DFT results

Zr3NbC2N2 [R-3m], (11-20) surface, 6.4 Å film; HSE12; N(E) within ~0.2 eV of E_F: 0.316 states/eV per atom
Fe2PtPdNi2 [P4/mmm]; HSE06; N(E) within ~0.2 eV of E_F: 0.353 states/eV per atom; spin polarization near the Fermi level: -40.19 %
Mg3RhCu2 [#123], (110) facet, d_slab = 8.9 Å; r2SCAN (remark: doubtful); N(E) within ~0.2 eV of E_F: 0.611 states/eV per atom
La5Ag4Cu [#123]; BEEF-vdW; N(E) within ~0.2 eV of E_F: 1.153 states/eV per atom
VMo2 [#139], (001) facet, d_slab = 9.2 Å; HISS; N(E) within ~0.2 eV of E_F: 1.023 states/eV per atom
Pd5Sn [#12], (010) facet, d_slab = 8.0 Å; r2SCAN; N(E) within ~0.2 eV of E_F: 0.690 states/eV per atom
BaZn2Sb2 [#129]; r2SCAN+SOC (remark: doubtful); N(E) within ~0.2 eV of E_F: 0.327 states/eV per atom
Nb5Mo4Cu [#123], (110) facet, d_slab = 9.1 Å; HSE12s; N(E) within ~0.2 eV of E_F: 0.707 states/eV per atom
WIr, (110) film, t_film ≈ 8 Å, surface ∥ parent {100}_cubic, outermost Ir → Pt; r2SCAN; N(E) within ~0.2 eV of E_F: 0.592 states/eV per atom
CdSn4Se5, (001) film, t_film ≈ 15 Å, surface ∥ parent {100}_cubic, outermost Se → S; vdW-DF3-opt1; N(E) within ~0.2 eV of E_F: 0.149 states/eV per atom
Ta2Ni3 [#129], (100) facet, d_slab = 6.3 Å; PBEsol; N(E) within ~0.2 eV of E_F: 1.088 states/eV per atom
ZnAl3, (110) film, t_film ≈ 8 Å, surface ∥ parent {100}_cubic, outermost Al → In; HSE06 (remark: doubtful); N(E) within ~0.2 eV of E_F: 0.403 states/eV per atom